formula  symmetry  theory  avg. distance from Se to its 5 NNs [Å]
Sb4As2Se3  C2/m, monoclinic  GGA-PBEsol  2.969